Computed values

VTiI6 (P-31m) by r²SCAN (remark: not the ground state; doubtful: it includes the strain energy of another functional's geometry) → formation energy -1.04 eV/atom
Al2CS (P-4m2), +4.5% shear strain between [001] and [110] by PET-OMat-S (machine-learned potential) → energy relative to the unstrained cell 7.643 meV/atom, shear stress 3.534 GPa